Simulation summary

At the Stillinger-Weber (force field) level, HgZn2CdTe4 (Pm) shows a v_t (polycrystal) of 1.715 km/s and a Debye temperature (elastic) of 182.2 K. At the r²SCAN level, Sn2Ge2SSe3 (R3m, #160) (uniaxially strained by -1.5% along [11-20]) shows a strain energy of 0.813 meV/atom and an applied uniaxial stress (σ > 0 for tension) of -0.652 GPa. According to PET-OMat-S (machine-learned potential), Ru2Ni (P-3m1) has a G_Hill of 127.1 GPa, an isotropic Young's modulus in the Voigt–Reuss–Hill (VRH) scheme of 325.5 GPa, an elastic tensor component C11 of 462.2 GPa, an elastic tensor component C12 of 176.2 GPa, an elastic tensor component C13 of 119.6 GPa and an elastic tensor component C33 of 468.7 GPa. According to MACE-MPA-0 (machine-learned potential), ZnAu2Y2La (I4mm, #107) has a ΔE_f of -0.67 eV atom⁻¹. At the revTPSS level, Ti2Ba3S7 (I4/mmm, #139) shows a DOS near E_F (about ±0.4 eV) of 0.239 states/eV per atom. According to MS0, Ca2OsO6 (P-3) has a ΔE_f of -1.94 eV atom⁻¹. At the PET-MAD-S 1.6 (machine-learned potential) level, AgPSe (Pnma, #62) shows a bulk modulus B_0 of 49 GPa. According to r²SCAN, NiPtCu8 (P4/m) has a DOS near E_F (about ±0.4 eV) of 0.436 states/eV per atom, a maximum phonon frequency at Γ (simulation cell) of 250.0 1/cm and an enthalpy of mixing ΔH_mix from the I4/m end members PtCu4 and NiCu4 of 4.615 meV/atom. According to PBEsol, LiBSe2 (I-42d, #122) has a lowest Γ-point phonon frequency excluding acoustic modes (imaginary reported as negative) of 86.06 1/cm, a one-third of the trace of the high-frequency dielectric tensor of 6.391, a long-wavelength refractive index n_∞ averaged over polarisation directions of 2.528 and a double refraction (n_e − n_o) of 0.009. According to SG4, ZnCd4Se2Te3 (R3m, #160) has a lowest Γ-point phonon frequency excluding acoustic modes (imaginary reported as negative) of 21.46 1/cm. At the r2SCANh level, Ga2Fr2Sb2O (C2/m, #12) shows a calculated electronic band gap of 0.95 eV. According to r2SCAN+SOC, KGeSb (P63mc) has a harmonic mean of the directional hole effective masses of 0.247 m0. According to MEAM (force field), Ni3CoMn (Cm, #8) has a volume of 11.3 Å³/atom. At the OFR2 level, Al2CuMo (P4/mmm, #123) shows a net magnetization of 0.13 Bohr magnetons per atom. At the HSE06 level, sulfur trioxide (Pnna, #52) shows a calculated E_g^dir of 4.529 eV. According to HSE06, LiAuCa (Imm2, #44) (remark: without LO-TO splitting) has a highest optical phonon frequency at Γ of 360 1/cm. At the PBEsol level, Nb3CO2 (Amm2, #38) shows a DOS near E_F (about ±0.4 eV) of 0.420 states/eV per atom and a maximum phonon frequency at Γ (simulation cell) of 710.7 1/cm. According to r²SCAN, LaTeO3F (P-1, #2) (uniaxially strained by +1% along [100]) has a lowest Γ-point phonon frequency excluding acoustic modes (imaginary reported as negative) of 36.87 1/cm, a one-third of the trace of the high-frequency dielectric tensor of 3.048 and a long-wavelength refractive index n_∞ averaged over polarisation directions of 1.746. According to MS1, Al4Ga3InSr2Ba2 (I4mm, #107) (under +3% shear between [110] and [001]) has a DOS near E_F (about ±0.4 eV) of 0.299 states/eV per atom. According to HISS, Cd3Al3Sb2AsSe3 (Cm) (remark: doubtful: it includes the strain energy of another functional's geometry) has an enthalpy of mixing ΔH_mix from the R3m end members CdAlAsSe and CdAlSbSe of -0.179 meV/atom. At the PBEsol level, BaAgZn2Ga (Imm2) shows a Debye temperature (elastic) of 189.4 K. At the SCAN level, Ag2PbSiS2Se2 (Fmm2) (remark: doubtful: it includes the strain energy of another functional's geometry) shows a ΔE_f of -0.43 eV atom⁻¹. At the r²SCAN level, TaLa2NaS6 (P2_1/c, #14) shows an average distance from S to the nearest atom of 2.449 Å. At the r²SCAN level, AlLaTe2 (Pm, #6) (remark: without LO-TO splitting) shows a highest optical phonon frequency at Γ of 279 1/cm.